Calculated properties

Formula	Case	Method	Remark	Isotropic ¹⁷⁷Hf hyperfine coupling a [MHz]	Axial ¹⁷⁷Hf hyperfine coupling b (A∥ = a + 2b) [MHz]
monoclinic HfO2	defect pair of substitutional strontium on the hafnium site and the hydrogen interstitial, charge 0, spin 1/2, about C1 symmetry, nucleus: Hf with 7 O at 2.04 to 2.23 Å, 3.06 Å from the atom with the most spin	DFT-HSE06	this charge is never the stable one; the isotropic part lacks core polarization	-6.93	-0.31